Task: estimate the DFT (PBEsol) result for monoclinic Bi3Li2NaS6 (space group C2/m) (remark: doubtful: it includes the strain energy of another functional's geometry).
Answer: ΔE_mix vs. R-3m NaBiS2 and R-3m LiBiS2 7.637 meV/atom

Q: What does DFT (PBE) give for monoclinic Bi3LiNa2S6 (space group C2/m) (remark: doubtful: the cell and its end members may not have kept one structure)?
A: The ΔE_mix vs. R-3m NaBiS2 and R-3m LiBiS2 is 6.829 meV/atom.